Relaxed structures from a DFT study of Ca on Mo's site in free-standing monolayer 2H-MoS2

They can include metastable forms and reference structures, such as a clean host or a free molecule. Learned potentials proposed many of the starting structures, and made any amorphous part.

A slab (CaMo35S72, charge -1, net moment 1 μB), relaxed in r2SCAN+rVV10:
108
Lattice="19.0338 0 0 -9.5169 16.4837 0 0 0 19" pbc="T T F"
S 6.349 1.833 7.949
S 9.52 1.833 7.948
S 12.685 1.834 7.949
S 0.006 2.078 7.907
S 4.764 4.577 7.947
S 7.935 4.578 7.948
S 11.102 4.58 7.948
S 14.271 4.582 7.949
S -1.606 4.666 7.945
S 1.608 4.679 7.938
S -3.173 7.348 7.941
S 6.35 7.323 7.948
S 9.52 7.324 7.948
S 12.689 7.324 7.948
S 0.003 7.366 7.938
S 3.18 7.351 7.941
S -4.732 10.051 7.941
S -1.572 10.074 7.941
S 1.584 10.076 7.941
S 4.742 10.055 7.942
S 7.935 10.07 7.948
S 11.104 10.069 7.949
S -6.256 12.746 7.938
S -3.125 12.794 7.938
S 0.007 12.81 7.941
S 3.14 12.799 7.939
S 6.27 12.753 7.939
S -7.684 15.426 7.896
S 7.722 15.441 7.908
S -4.648 15.529 7.937
S 4.674 15.542 7.946
S -1.552 15.557 7.941
S 1.568 15.558 7.941
S 3.147 1.807 7.978
S 15.873 1.825 7.967
S 9.526 12.854 7.977
Mo 4.756 2.745 9.502
Mo 7.935 2.748 9.503
Mo 11.102 2.75 9.504
Mo 14.275 2.748 9.503
Mo -1.598 2.855 9.502
Mo 1.576 2.881 9.501
Mo -3.189 5.538 9.503
Mo 3.194 5.538 9.502
Mo 6.349 5.493 9.503
Mo 9.518 5.494 9.504
Mo 12.687 5.495 9.504
Mo 0.004 5.563 9.502
Mo -4.752 8.239 9.504
Mo 4.76 8.242 9.503
Mo 7.935 8.239 9.503
Mo 11.105 8.239 9.503
Mo -1.582 8.259 9.504
Mo 1.589 8.26 9.503
Mo -6.308 10.946 9.503
Mo 6.319 10.95 9.503
Mo -3.147 10.974 9.504
Mo 0.006 10.987 9.504
Mo 3.159 10.978 9.504
Mo 9.518 10.992 9.503
Mo -7.8 13.658 9.501
Mo -4.686 13.695 9.502
Mo -1.56 13.723 9.504
Mo 1.574 13.725 9.504
Mo 4.702 13.7 9.504
Mo 7.812 13.68 9.502
Mo -6.21 16.408 9.501
Mo 6.247 16.441 9.503
Ca -9.493 16.472 9.497
Mo -3.116 16.474 9.503
Mo 0.006 16.48 9.504
Mo 3.127 16.477 9.504
S 3.147 1.807 11.025
S 15.875 1.825 11.038
S 9.526 12.854 11.026
S 6.348 1.833 11.057
S 9.519 1.834 11.059
S 12.685 1.834 11.059
S 0.007 2.075 11.093
S 4.763 4.577 11.058
S 7.934 4.578 11.059
S 11.102 4.58 11.06
S 14.272 4.582 11.058
S -1.605 4.665 11.06
S 1.608 4.677 11.066
S -3.172 7.348 11.066
S 3.181 7.35 11.065
S 6.35 7.323 11.058
S 9.519 7.324 11.059
S 12.689 7.324 11.059
S 0.003 7.365 11.068
S -4.732 10.051 11.066
S -1.573 10.073 11.067
S 1.584 10.075 11.067
S 4.743 10.055 11.066
S 7.935 10.07 11.058
S 11.104 10.07 11.057
S -6.258 12.747 11.067
S -3.126 12.794 11.068
S 0.007 12.81 11.067
S 3.141 12.799 11.069
S 6.272 12.753 11.067
S -7.686 15.428 11.104
S 7.726 15.442 11.094
S -4.649 15.53 11.067
S 4.676 15.543 11.061
S -1.554 15.557 11.066
S 1.568 15.558 11.067

A slab (CaMo35S72, charge -1, net moment 3 μB), relaxed in r2SCAN+rVV10:
108
Lattice="19.0338 0 0 -9.5169 16.4837 0 0 0 19" pbc="T T F"
S 6.347 1.834 7.947
S 9.517 1.835 7.945
S 12.688 1.834 7.945
S 0.001 2.077 7.883
S 4.762 4.58 7.947
S 7.933 4.58 7.946
S 11.103 4.581 7.945
S 14.273 4.581 7.946
S -1.602 4.672 7.936
S 1.604 4.672 7.937
S 6.348 7.325 7.946
S 9.517 7.326 7.946
S 12.687 7.326 7.945
S -3.176 7.351 7.939
S 0.001 7.369 7.937
S 3.178 7.351 7.94
S -4.739 10.058 7.939
S -1.578 10.078 7.938
S 1.58 10.078 7.938
S 4.741 10.058 7.94
S 7.933 10.071 7.947
S 11.103 10.072 7.946
S -6.272 12.761 7.936
S -3.136 12.801 7.936
S 0.001 12.813 7.938
S 3.137 12.801 7.937
S 6.274 12.761 7.937
S -7.717 15.446 7.883
S 7.72 15.447 7.883
S -4.669 15.537 7.936
S 4.671 15.537 7.936
S -1.562 15.561 7.939
S 1.564 15.56 7.939
S 3.148 1.818 7.975
S 15.888 1.818 7.973
S 9.517 12.851 7.974
Ca 0.002 0.001 9.497
Mo 9.518 -0.001 9.5
Mo 4.758 2.747 9.502
Mo 7.933 2.749 9.501
Mo 11.102 2.749 9.5
Mo 14.277 2.748 9.5
Mo -1.586 2.878 9.5
Mo 1.588 2.878 9.501
Mo -3.187 5.537 9.5
Mo 3.189 5.537 9.501
Mo 6.347 5.496 9.501
Mo 9.518 5.495 9.501
Mo 12.688 5.496 9.5
Mo 0.001 5.562 9.501
Mo -4.756 8.244 9.5
Mo 4.758 8.244 9.501
Mo 7.932 8.241 9.501
Mo 11.103 8.241 9.501
Mo -1.586 8.263 9.5
Mo 1.587 8.263 9.501
Mo -6.315 10.955 9.501
Mo -3.154 10.979 9.5
Mo 0.001 10.99 9.5
Mo 3.156 10.98 9.501
Mo 6.317 10.955 9.501
Mo 9.518 10.991 9.501
Mo -7.818 13.671 9.501
Mo -4.699 13.704 9.5
Mo -1.567 13.727 9.5
Mo 1.569 13.727 9.5
Mo 4.701 13.704 9.501
Mo 7.82 13.672 9.502
Mo -6.229 16.42 9.502
Mo 6.233 16.421 9.5
Mo -3.127 16.477 9.501
Mo 3.129 16.478 9.5
S 3.148 1.818 11.028
S 15.888 1.818 11.027
S 9.517 12.85 11.029
S 6.348 1.834 11.056
S 9.518 1.835 11.056
S 12.688 1.834 11.055
S 0 2.074 11.117
S 4.762 4.58 11.056
S 7.933 4.58 11.056
S 11.103 4.58 11.055
S 14.273 4.58 11.055
S -1.602 4.672 11.066
S 1.603 4.672 11.066
S 6.348 7.326 11.057
S 9.518 7.325 11.056
S 12.688 7.325 11.056
S -3.176 7.351 11.062
S 0.001 7.369 11.065
S 3.177 7.351 11.063
S -4.739 10.058 11.062
S -1.578 10.079 11.063
S 1.58 10.078 11.063
S 4.741 10.059 11.062
S 7.933 10.071 11.056
S 11.103 10.072 11.055
S -6.272 12.761 11.066
S -3.135 12.8 11.064
S 0.001 12.813 11.063
S 3.137 12.801 11.065
S 6.274 12.761 11.066
S -7.719 15.447 11.117
S 7.722 15.448 11.117
S -4.669 15.536 11.066
S 4.671 15.538 11.065
S -1.562 15.56 11.062
S 1.564 15.56 11.061

A slab (CaMo35S72, charge -1, net moment 1 μB), relaxed in HSE06:
108
Lattice="18.902 0 0 -9.451 16.3696 0 0 0 19" pbc="T T F"
S 0.001 2.075 7.908
S -1.597 4.639 7.949
S 1.594 4.648 7.943
S -3.154 7.3 7.945
S -0.001 7.317 7.943
S 3.155 7.301 7.947
S -4.703 9.983 7.946
S -1.566 10.006 7.945
S 1.569 10.007 7.945
S 4.705 9.987 7.946
S -6.217 12.659 7.943
S -3.108 12.707 7.943
S 0.003 12.722 7.945
S 3.114 12.711 7.943
S 6.222 12.665 7.943
S -7.628 15.317 7.898
S 7.655 15.331 7.907
S -4.62 15.423 7.943
S 4.635 15.433 7.948
S -1.546 15.451 7.946
S 1.552 15.452 7.945
S 3.125 1.798 7.986
S 6.303 1.822 7.955
S 9.45 1.823 7.952
S 12.593 1.823 7.952
S 15.762 1.813 7.975
S 4.728 4.548 7.954
S 7.876 4.549 7.953
S 11.022 4.55 7.952
S 14.169 4.552 7.953
S 6.302 7.274 7.953
S 9.45 7.274 7.953
S 12.597 7.275 7.953
S 7.876 10.001 7.953
S 11.024 10 7.954
S 9.456 12.764 7.985
Mo 4.723 2.729 9.501
Mo 7.877 2.731 9.5
Mo 11.022 2.733 9.5
Mo 14.171 2.731 9.499
Mo -1.589 2.846 9.5
Mo 1.567 2.867 9.5
Mo -3.17 5.502 9.5
Mo 0 5.527 9.5
Mo 3.168 5.502 9.5
Mo 6.302 5.457 9.5
Mo 9.449 5.458 9.5
Mo 12.595 5.458 9.5
Mo -4.723 8.184 9.5
Mo -1.575 8.204 9.5
Mo 1.575 8.205 9.5
Mo 4.723 8.186 9.5
Mo 7.876 8.183 9.5
Mo 11.024 8.183 9.5
Mo -6.267 10.872 9.5
Mo -3.13 10.899 9.5
Mo 0.002 10.912 9.5
Mo 3.132 10.903 9.5
Mo 6.27 10.875 9.5
Mo 9.449 10.915 9.5
Mo -7.748 13.561 9.5
Mo -4.657 13.602 9.5
Mo -1.553 13.63 9.5
Mo 1.559 13.631 9.5
Mo 4.664 13.606 9.499
Mo 7.752 13.58 9.5
Mo -6.167 16.298 9.501
Mo 6.192 16.322 9.499
Ca -9.431 16.358 9.498
Mo -3.097 16.361 9.5
Mo 0.002 16.367 9.5
Mo 3.101 16.364 9.499
S 3.125 1.798 11.015
S 6.303 1.822 11.046
S 9.45 1.822 11.047
S 12.594 1.822 11.046
S 15.762 1.812 11.023
S 4.728 4.549 11.048
S 7.876 4.549 11.048
S 11.022 4.549 11.048
S 14.169 4.552 11.046
S 6.302 7.274 11.047
S 9.45 7.274 11.048
S 12.598 7.274 11.047
S 7.875 10.001 11.047
S 11.024 10.001 11.046
S 9.456 12.764 11.015
S 0 2.074 11.091
S -1.597 4.639 11.051
S 1.593 4.648 11.058
S -3.155 7.299 11.055
S -0.001 7.317 11.057
S 3.155 7.301 11.054
S -4.703 9.983 11.054
S -1.566 10.006 11.055
S 1.569 10.007 11.055
S 4.705 9.987 11.054
S -6.217 12.66 11.057
S -3.107 12.707 11.057
S 0.003 12.723 11.055
S 3.114 12.712 11.057
S 6.222 12.666 11.057
S -7.629 15.318 11.102
S 7.656 15.332 11.091
S -4.62 15.423 11.058
S 4.635 15.433 11.05
S -1.546 15.451 11.054
S 1.553 15.452 11.054

A slab (CaMo35S72, charge -1, net moment 3 μB), relaxed in HSE06:
108
Lattice="18.902 0 0 -9.451 16.3696 0 0 0 19" pbc="T T F"
S 0 2.074 7.889
S -1.592 4.642 7.944
S 1.592 4.642 7.944
S -3.155 7.3 7.949
S 0 7.318 7.946
S 3.155 7.3 7.949
S -4.706 9.987 7.948
S -1.568 10.008 7.947
S 1.568 10.007 7.947
S 4.707 9.987 7.949
S -6.226 12.669 7.944
S -3.113 12.71 7.945
S 0 12.723 7.947
S 3.113 12.71 7.945
S 6.227 12.669 7.944
S -7.654 15.332 7.89
S 7.655 15.332 7.889
S -4.634 15.427 7.944
S 4.635 15.427 7.944
S -1.551 15.451 7.949
S 1.552 15.451 7.948
S 3.127 1.805 7.985
S 6.304 1.821 7.955
S 9.451 1.821 7.954
S 12.599 1.821 7.955
S 15.776 1.805 7.984
S 4.729 4.548 7.955
S 7.878 4.548 7.955
S 11.025 4.548 7.954
S 14.173 4.549 7.955
S 6.303 7.274 7.955
S 9.451 7.273 7.955
S 12.599 7.274 7.955
S 7.876 10 7.955
S 11.026 10 7.955
S 9.451 12.76 7.985
Ca 0.001 0 9.498
Mo 4.727 2.729 9.502
Mo 7.878 2.73 9.502
Mo 11.025 2.73 9.501
Mo 14.176 2.728 9.501
Mo -1.578 2.864 9.501
Mo 1.578 2.864 9.501
Mo -3.166 5.499 9.502
Mo 0 5.526 9.502
Mo 3.167 5.499 9.502
Mo 6.303 5.457 9.502
Mo 9.451 5.456 9.502
Mo 12.599 5.457 9.502
Mo -4.723 8.186 9.502
Mo -1.575 8.205 9.502
Mo 1.576 8.205 9.502
Mo 4.724 8.186 9.502
Mo 7.877 8.182 9.502
Mo 11.026 8.182 9.502
Mo -6.271 10.877 9.502
Mo -3.132 10.902 9.502
Mo 0 10.913 9.502
Mo 3.133 10.902 9.502
Mo 6.272 10.877 9.502
Mo 9.451 10.912 9.502
Mo -7.759 13.57 9.501
Mo -4.665 13.606 9.502
Mo -1.557 13.631 9.502
Mo 1.557 13.631 9.502
Mo 4.666 13.606 9.501
Mo 7.76 13.571 9.501
Mo -6.18 16.304 9.502
Mo 6.182 16.304 9.5
Mo -3.104 16.362 9.502
Mo 0 16.367 9.502
Mo 3.105 16.362 9.501
S 3.126 1.804 11.018
S 6.304 1.821 11.049
S 9.451 1.821 11.049
S 12.599 1.821 11.048
S 15.776 1.804 11.017
S 4.729 4.548 11.049
S 7.878 4.548 11.049
S 11.025 4.548 11.049
S 14.173 4.548 11.048
S 6.303 7.274 11.049
S 9.451 7.273 11.049
S 12.599 7.274 11.049
S 7.876 10 11.048
S 11.026 10 11.048
S 9.451 12.76 11.018
S 0 2.072 11.111
S -1.592 4.642 11.059
S 1.592 4.642 11.059
S -3.155 7.3 11.055
S 0 7.318 11.058
S 3.155 7.3 11.055
S -4.706 9.987 11.055
S -1.568 10.008 11.057
S 1.568 10.008 11.057
S 4.707 9.988 11.055
S -6.227 12.67 11.059
S -3.113 12.71 11.058
S 0 12.723 11.056
S 3.114 12.711 11.058
S 6.227 12.67 11.059
S -7.656 15.333 11.111
S 7.657 15.333 11.111
S -4.634 15.427 11.059
S 4.636 15.427 11.058
S -1.551 15.451 11.055
S 1.552 15.452 11.055

A slab (CaMo35S72, charge -1, net moment 1 μB), relaxed in HSE06:
108
Lattice="18.902 0 0 -9.451 16.3696 0 0 0 19" pbc="T T F"
S 0 2.104 7.898
S -1.596 4.656 7.944
S 1.595 4.656 7.943
S -3.157 7.304 7.949
S 0 7.325 7.944
S 3.157 7.305 7.947
S -4.706 9.986 7.948
S -1.568 10.01 7.948
S 1.569 10.01 7.947
S 4.707 9.987 7.947
S -3.114 12.709 7.946
S 0 12.723 7.948
S 3.114 12.71 7.946
S -7.654 15.331 7.909
S 7.654 15.332 7.911
S -4.628 15.423 7.944
S -1.55 15.449 7.949
S 1.551 15.449 7.95
S 4.628 15.424 7.947
S 3.119 1.806 7.985
S 6.304 1.818 7.954
S 9.452 1.819 7.956
S 12.599 1.818 7.957
S 15.782 1.806 7.988
S 4.73 4.546 7.954
S 7.878 4.545 7.954
S 11.025 4.545 7.956
S 14.173 4.546 7.957
S 6.304 7.272 7.954
S 9.452 7.269 7.954
S 12.599 7.271 7.956
S 7.875 9.994 7.955
S 11.027 9.993 7.956
S -6.231 12.665 7.951
S 6.232 12.666 7.951
S 9.451 12.742 7.978
Ca 0.001 0.022 9.499
Mo 4.725 2.725 9.5
Mo 7.877 2.728 9.502
Mo 11.025 2.728 9.503
Mo 14.177 2.725 9.503
Mo -1.58 2.879 9.501
Mo 1.58 2.879 9.5
Mo -3.169 5.505 9.503
Mo 0 5.536 9.501
Mo 3.17 5.506 9.5
Mo 6.304 5.455 9.501
Mo 9.451 5.453 9.502
Mo 12.599 5.455 9.503
Mo -4.725 8.186 9.503
Mo -1.576 8.209 9.502
Mo 1.577 8.209 9.501
Mo 4.725 8.187 9.501
Mo 7.877 8.177 9.502
Mo 11.025 8.177 9.503
Mo -6.271 10.871 9.503
Mo -3.133 10.902 9.503
Mo 0 10.914 9.503
Mo 3.134 10.902 9.503
Mo 6.272 10.871 9.502
Mo 9.451 10.905 9.502
Mo -7.779 13.569 9.501
Mo -4.664 13.604 9.502
Mo -1.557 13.629 9.503
Mo 1.558 13.629 9.504
Mo 4.664 13.604 9.503
Mo 7.78 13.569 9.502
Mo -6.185 16.292 9.5
Mo 6.185 16.292 9.503
Mo -3.102 16.361 9.502
Mo 0 16.365 9.503
Mo 3.102 16.361 9.504
S 3.119 1.806 11.015
S 6.302 1.819 11.048
S 9.45 1.82 11.05
S 15.783 1.807 11.017
S 4.729 4.546 11.046
S 7.877 4.545 11.049
S 14.173 4.546 11.049
S 6.303 7.271 11.049
S 7.875 9.993 11.049
S 11.027 9.994 11.049
S 9.452 12.743 11.026
S 12.599 1.819 11.051
S 0.001 2.103 11.102
S 11.024 4.546 11.051
S -1.595 4.655 11.059
S 1.596 4.656 11.057
S -3.156 7.304 11.057
S 0.001 7.324 11.059
S 3.157 7.303 11.055
S 9.451 7.269 11.05
S 12.599 7.271 11.051
S -4.707 9.987 11.058
S -1.568 10.009 11.058
S 1.569 10.009 11.057
S 4.707 9.986 11.057
S -6.232 12.666 11.053
S -3.114 12.709 11.06
S 0 12.723 11.058
S 3.115 12.709 11.06
S 6.233 12.665 11.054
S -7.655 15.333 11.092
S 7.656 15.333 11.093
S -4.629 15.424 11.058
S -1.551 15.45 11.057
S 1.55 15.449 11.058
S 4.63 15.424 11.06

A slab (CaMo35S72, charge -2), relaxed in r2SCAN+rVV10:
108
Lattice="19.0338 0 0 -9.5169 16.4837 0 0 0 19" pbc="T T F"
S 6.349 1.832 7.943
S 9.52 1.833 7.941
S 12.691 1.832 7.943
S 0.003 2.087 7.911
S 4.762 4.58 7.943
S 7.934 4.579 7.941
S 11.106 4.579 7.941
S 14.278 4.58 7.943
S -1.603 4.677 7.936
S 1.609 4.675 7.937
S 6.349 7.326 7.941
S 9.52 7.326 7.941
S 12.691 7.326 7.941
S -3.172 7.354 7.933
S 0.003 7.37 7.931
S 3.179 7.354 7.933
S -4.733 10.057 7.933
S -1.575 10.078 7.933
S 1.581 10.078 7.933
S 4.74 10.057 7.933
S 7.933 10.072 7.943
S 11.107 10.072 7.943
S -6.268 12.756 7.937
S -3.132 12.799 7.931
S 0.003 12.812 7.933
S 3.138 12.799 7.931
S 6.274 12.755 7.936
S -7.706 15.44 7.911
S 7.714 15.441 7.911
S -4.662 15.537 7.937
S 4.667 15.537 7.936
S -1.558 15.557 7.933
S 1.564 15.557 7.933
S 3.153 1.818 7.971
S 15.89 1.818 7.971
S 9.52 12.848 7.97
Ca 0.004 0 9.501
Mo 4.758 2.746 9.497
Mo 7.936 2.748 9.496
Mo 11.105 2.748 9.495
Mo 14.283 2.745 9.497
Mo -1.585 2.874 9.499
Mo 1.593 2.872 9.499
Mo -3.186 5.545 9.497
Mo 3.191 5.545 9.497
Mo 6.349 5.496 9.496
Mo 9.52 5.495 9.495
Mo 12.691 5.495 9.495
Mo 0.003 5.569 9.497
Mo -4.751 8.245 9.496
Mo 4.757 8.245 9.496
Mo 7.934 8.241 9.496
Mo 11.106 8.24 9.496
Mo -1.582 8.265 9.496
Mo 1.589 8.265 9.496
Mo -6.306 10.95 9.497
Mo -3.149 10.979 9.496
Mo 0.003 10.989 9.495
Mo 3.155 10.979 9.496
Mo 6.312 10.95 9.497
Mo 9.52 10.993 9.497
Mo -7.821 13.671 9.499
Mo -4.691 13.7 9.497
Mo -1.564 13.725 9.496
Mo 1.57 13.725 9.496
Mo 4.697 13.7 9.497
Mo 7.827 13.671 9.499
Mo -6.23 16.424 9.499
Mo 6.237 16.422 9.498
Mo -3.118 16.473 9.497
Mo 0.003 16.479 9.496
Mo 3.124 16.473 9.496
S 3.154 1.819 11.027
S 12.69 1.833 11.05
S 15.888 1.818 11.025
S 7.935 4.579 11.05
S 11.105 4.58 11.05
S 14.277 4.581 11.05
S 9.52 7.325 11.05
S 7.933 10.071 11.05
S 11.107 10.071 11.05
S 9.52 12.846 11.027
S 6.351 1.832 11.05
S 9.521 1.833 11.05
S 0.003 2.089 11.088
S 4.764 4.582 11.05
S -1.604 4.679 11.059
S 1.61 4.677 11.058
S 6.349 7.326 11.05
S 12.691 7.325 11.05
S -3.172 7.355 11.059
S 0.003 7.371 11.061
S 3.179 7.355 11.059
S -4.732 10.057 11.059
S -1.574 10.078 11.059
S 1.581 10.079 11.058
S 4.739 10.057 11.059
S -6.266 12.754 11.058
S -3.13 12.798 11.061
S 0.003 12.811 11.058
S 3.137 12.798 11.061
S 6.272 12.754 11.058
S -7.705 15.439 11.089
S 7.711 15.44 11.088
S -4.659 15.536 11.059
S 4.665 15.537 11.058
S -1.557 15.557 11.059
S 1.563 15.557 11.058

A slab (CaMo35S72, charge -2, net moment 2 μB), relaxed in r2SCAN+rVV10:
108
Lattice="19.0338 0 0 -9.5169 16.4837 0 0 0 19" pbc="T T F"
S 0.006 2.091 7.881
S -1.602 4.675 7.94
S 1.601 4.686 7.937
S -3.175 7.355 7.946
S -0.001 7.376 7.943
S 3.176 7.356 7.946
S -4.738 10.061 7.945
S -1.578 10.081 7.945
S 1.58 10.082 7.944
S 4.741 10.062 7.943
S -6.286 12.766 7.945
S -3.136 12.798 7.943
S 0.002 12.813 7.944
S 3.143 12.802 7.94
S 6.292 12.768 7.942
S -7.717 15.455 7.886
S -4.664 15.528 7.938
S 4.678 15.539 7.939
S 7.738 15.461 7.893
S -1.561 15.557 7.946
S 1.566 15.557 7.943
S 3.131 1.809 7.987
S 6.341 1.83 7.953
S 9.516 1.832 7.953
S 12.687 1.831 7.95
S 15.887 1.821 7.974
S 4.756 4.576 7.954
S 7.929 4.577 7.954
S 11.103 4.578 7.953
S 14.275 4.58 7.953
S 6.344 7.323 7.953
S 9.517 7.322 7.953
S 12.69 7.324 7.953
S 7.928 10.066 7.95
S 11.107 10.066 7.953
S 9.52 12.826 7.963
Ca 0.015 0.018 9.495
Mo 4.749 2.741 9.506
Mo 7.929 2.745 9.508
Mo 11.102 2.747 9.507
Mo 14.278 2.743 9.504
Mo -1.599 2.879 9.501
Mo 1.577 2.899 9.503
Mo -3.185 5.542 9.506
Mo 3.186 5.543 9.507
Mo 6.342 5.492 9.508
Mo 9.516 5.492 9.508
Mo 12.689 5.494 9.508
Mo 0 5.571 9.506
Mo -4.754 8.246 9.508
Mo 4.756 8.248 9.507
Mo 7.93 8.237 9.506
Mo 11.104 8.237 9.507
Mo -1.586 8.267 9.508
Mo 1.587 8.268 9.507
Mo -6.312 10.957 9.506
Mo -3.154 10.98 9.508
Mo 0.002 10.992 9.508
Mo 3.158 10.983 9.505
Mo 6.315 10.958 9.503
Mo 9.516 10.985 9.503
Mo -7.859 13.66 9.501
Mo -4.7 13.702 9.505
Mo -1.567 13.724 9.507
Mo 1.573 13.726 9.505
Mo 4.708 13.706 9.501
Mo 7.862 13.675 9.498
Mo -6.232 16.395 9.503
Mo 6.252 16.42 9.498
Mo -3.127 16.472 9.507
Mo 0.002 16.478 9.507
Mo 3.131 16.473 9.503
S 3.129 1.807 11.021
S 15.889 1.818 11.028
S 9.518 12.829 11.038
S 6.339 1.829 11.06
S 9.517 1.831 11.061
S 12.69 1.829 11.059
S 0.004 2.085 11.119
S 4.755 4.575 11.06
S 7.929 4.577 11.062
S 11.103 4.577 11.062
S 14.277 4.577 11.059
S -1.601 4.671 11.069
S 1.6 4.683 11.074
S 6.344 7.324 11.061
S 9.516 7.323 11.062
S 12.689 7.324 11.062
S -3.175 7.353 11.069
S 0 7.374 11.072
S 3.177 7.356 11.068
S -4.74 10.062 11.07
S -1.578 10.081 11.071
S 1.582 10.083 11.069
S 4.743 10.065 11.067
S 7.928 10.069 11.058
S 11.105 10.069 11.058
S -6.289 12.768 11.063
S -3.138 12.8 11.071
S 0.004 12.814 11.069
S 3.146 12.805 11.068
S 6.294 12.771 11.059
S -7.723 15.457 11.113
S -4.667 15.529 11.072
S 4.682 15.539 11.063
S 7.741 15.463 11.101
S -1.561 15.557 11.068
S 1.569 15.558 11.066

A slab (CaMo35S72, charge -2), relaxed in HSE06:
108
Lattice="18.902 0 0 -9.451 16.3696 0 0 0 19" pbc="T T F"
S 0 2.085 7.92
S -1.597 4.647 7.947
S 1.597 4.647 7.947
S -3.153 7.304 7.945
S 0 7.319 7.943
S 3.154 7.304 7.945
S -4.702 9.987 7.945
S -1.567 10.008 7.945
S 1.567 10.008 7.945
S 4.703 9.987 7.945
S -6.225 12.663 7.947
S -3.112 12.71 7.943
S 0 12.722 7.945
S 3.112 12.71 7.943
S 6.225 12.663 7.948
S -7.645 15.327 7.92
S 7.645 15.327 7.921
S -4.628 15.429 7.947
S -1.549 15.448 7.945
S 1.549 15.448 7.946
S 4.628 15.429 7.948
S 3.13 1.807 7.981
S 6.305 1.819 7.955
S 9.451 1.82 7.954
S 12.598 1.819 7.955
S 15.773 1.806 7.982
S 4.728 4.55 7.955
S 7.877 4.548 7.953
S 11.025 4.548 7.954
S 14.174 4.55 7.955
S 6.302 7.275 7.954
S 9.451 7.274 7.953
S 12.601 7.275 7.954
S 7.875 10 7.955
S 11.028 10 7.955
S 9.451 12.755 7.981
Ca 0.001 0 9.5
Mo 4.725 2.728 9.5
Mo 7.878 2.73 9.5
Mo 11.024 2.73 9.501
Mo 14.178 2.727 9.5
Mo -1.58 2.858 9.5
Mo 1.581 2.857 9.5
Mo -3.168 5.508 9.5
Mo 0 5.532 9.5
Mo 3.168 5.508 9.5
Mo 6.304 5.457 9.5
Mo 9.451 5.456 9.5
Mo 12.599 5.457 9.5
Mo -4.72 8.188 9.5
Mo -1.574 8.208 9.5
Mo 1.574 8.208 9.5
Mo 4.72 8.188 9.5
Mo 7.877 8.182 9.5
Mo 11.026 8.182 9.5
Mo -6.264 10.872 9.5
Mo -3.13 10.902 9.5
Mo 0 10.913 9.5
Mo 3.13 10.902 9.5
Mo 6.265 10.872 9.5
Mo 9.451 10.914 9.5
Mo -7.767 13.572 9.5
Mo -4.66 13.603 9.5
Mo -1.556 13.629 9.5
Mo 1.556 13.629 9.5
Mo 4.66 13.604 9.5
Mo 7.768 13.571 9.5
Mo -6.186 16.31 9.5
Mo 6.186 16.309 9.501
Mo -3.097 16.358 9.5
Mo 0 16.363 9.5
Mo 3.097 16.359 9.501
S 3.13 1.807 11.019
S 6.304 1.819 11.045
S 9.451 1.82 11.047
S 12.598 1.819 11.046
S 15.773 1.807 11.019
S 4.728 4.55 11.045
S 7.877 4.548 11.047
S 11.025 4.548 11.047
S 14.174 4.55 11.045
S 6.302 7.275 11.046
S 9.451 7.274 11.047
S 12.601 7.275 11.046
S 7.875 10 11.045
S 11.028 10 11.045
S 9.452 12.755 11.019
S 0 2.085 11.08
S -1.597 4.647 11.053
S 1.597 4.647 11.053
S -3.153 7.304 11.055
S 0 7.319 11.057
S 3.153 7.304 11.055
S -4.702 9.987 11.055
S -1.567 10.008 11.055
S 1.567 10.008 11.055
S 4.703 9.987 11.055
S -6.225 12.663 11.053
S -3.112 12.71 11.057
S 0 12.722 11.055
S 3.112 12.71 11.057
S 6.225 12.663 11.053
S -7.644 15.327 11.08
S 7.645 15.327 11.08
S -4.628 15.429 11.053
S -1.549 15.448 11.055
S 1.549 15.448 11.055
S 4.628 15.429 11.053
